cubic SrCa3Mg (Pm-3m, No. 221)
functional: r2SCAN
B_0: 18 GPa

monoclinic Cs2Tl2CaCl6 (C2/m, No. 12)
functional: r2SCAN+rVV10
n(Cs 5p) per atom summed over filled states: 6.0
Cs 5p-band center vs. VBM (occupied states): -6.71 eV
n(Tl 6s) per atom summed over filled states: 1.9
Tl 6s-band center vs. VBM (occupied states): -3.06 eV
n(Tl 6p) per atom summed over filled states: 0.8
n(Cl 3p) per atom summed over filled states: 5.7

triclinic Li3Ni5OF11 (P1, No. 1)
functional: r2SCAN+U
ΔH_f: -2.40 eV/atom

monoclinic Ca2CrSbO6 (P21/m, No. 11)
functional: r2SCAN+U
single-crystal elastic constant C44: 111 GPa
single-crystal elastic constant C55: 101 GPa
single-crystal elastic constant C66: 94.4 GPa
single-crystal elastic constant C15: 2.4 GPa
single-crystal elastic constant C25: -2.9 GPa
single-crystal elastic constant C35: -0.7 GPa

WMo2Al8 (C2/m)
functional: r2SCAN
ε_2^inter(0.5 eV): 4.6
ε_2^inter(0.75 eV): 6.6
ε_2^inter(1 eV): 8.4
ε_2^inter(1.25 eV): 11
ε_2^inter(1.5 eV): 13
ε_2^inter(2 eV): 17

monoclinic Rb3LaBi2Te6 (C2/m, No. 12)
functional: r2SCAN+rVV10
n(Rb 4p) per atom summed over filled states: 6.0
Rb 4p-band center vs. VBM (occupied states): -10.75 eV
n(La 5d) per atom summed over filled states: 1.8
n(La 4f) per atom summed over filled states: 0.2
La 4f-band center vs. VBM (occupied states): -0.48 eV
n(Bi 6s) per atom summed over filled states: 2.0

orthorhombic CaLa2Pd (Cmcm, No. 63)
functional: r2SCAN
La–Pd nearest-neighbor distance: 2.98 Å
Ca–Pd nearest-neighbor distance: 3.14 Å

orthorhombic Mg2Ag4Ga5 (Immm, No. 71)
functional: r2SCAN
hyperbolic window width: 0.00 eV
avg. Im ε_inter for λ from 800 to 2500 nm: 58

monoclinic Pd6CuSb (C2/m, No. 12)
functional: r2SCAN
magnitude of e²qQ/h at the Sb site: 77.3 MHz
maximum antimony nuclear quadrupole resonance (NQR) frequency: 22.5 MHz

rhombohedral TaV2Mo2 (R-3m, No. 166)
functional: r2SCAN
worst-axis resistivity scaling figure of merit ρ_0 × λ: 9.74 ×10⁻¹⁶ Ω m²

tetragonal AcAgHg2F8 (I-4m2, No. 119)
functional: r2SCAN
energy separation between the two highest valence bands: 0.01 eV

orthorhombic C4H7AsO2S2 (Fdd2, No. 43)
functional: r2SCAN+rVV10 shifted to the HSE06 gap
index of refraction along a at a wavelength of 589 nm: 2.06
n_b(589 nm): 2.00
refractive index for 589 nm light polarised parallel to the c-axis: 1.93